Simulation summary

Within rev-vdW-DF2, the reaction Rh(cyclo[C(CH2)CHCHCHCH])* → Rh* + cyclo[C(CH2)CHCHCHCH]* on Rh(111) (remark: this method missed its lab check; the saddle has no imaginary mode on a rigid slab) is found to have an energy barrier for the surface reaction from the adsorbed initial state of 0.40 eV.

Within optB88-vdW//rev-vdW-DF2, bond scission in adsorbed CH3CH2CH2 yielding CH3CHCH2* + H* on the Ni/Si termination of NiSi(010) (Miller indices for b < a < c) (remark: the same calculation in rev-vdW-DF2 missed its lab check) is found to have an energy barrier for the surface reaction from the adsorbed initial state of 1.21 eV.

Within r2SCAN+rVV10//rev-vdW-DF2, the decomposition of TiHN* to TiN* and H* on the N/Ti-terminated (100) surface of TiN (remark: the same calculation in rev-vdW-DF2 missed its lab check) is found to have an energy barrier for the surface reaction from the adsorbed initial state of 1.44 eV.

the reaction Si(CH3)(N(C(CH3)(NCH3))(CH3))* → SiN(C(CH3)(NCH3))(CH3)* + CH3* on Ir(111) was studied in RPBE//rev-vdW-DF2, where its energy barrier for the surface reaction from the adsorbed initial state equals 1.56 eV.

Within RPBE//rev-vdW-DF2, the reaction Si2H6* → 2 SiH3* on Si-terminated CoSi2(111) precovered with 16.1 Si per nm² (surface cell area 1.12 nm²) (remark: the reactant is unbound in this method, so this means little) is found to have an energy barrier for the surface reaction from the adsorbed initial state of 1.28 eV.

Within r2SCAN+rVV10//rev-vdW-DF2, the transfer of hfac from adsorbed Ru(hfac)(CO)2 to the Ru(0001) surface to leave adsorbed Ru(CO)2 (hfac: hexafluoroacetylacetonate) (remark: the same calculation in rev-vdW-DF2 missed its lab check; the saddle has no imaginary mode on a rigid slab; the barrier may be too low, as DFT didn't follow the whole path) is found to have an energy barrier for the surface reaction from the adsorbed initial state of 0.66 eV.

Within RPBE//rev-vdW-DF2, the reaction MoH2Cp2* → MoHCp2* + H* on Mo(110) precovered with 11.4 NH per nm² (surface cell area 1.75 nm²) (remark: it may split as it lands; the reactant is unbound in this method, so this means little) is found to have an energy barrier for the surface reaction from the adsorbed initial state of 2.81 eV.

the reaction Ni(dmap)* → Ni(CH3N(CH3)CH2C(CH3)O)* + H* on Al/Ni-terminated NiAl(110) (dmap: 1-dimethylamino-2-propoxide) was studied in rev-vdW-DF2 (remark: this method missed its lab check; the barrier may be too low, as DFT didn't follow the whole path), where its energy barrier for the surface reaction from the adsorbed initial state equals 1.06 eV.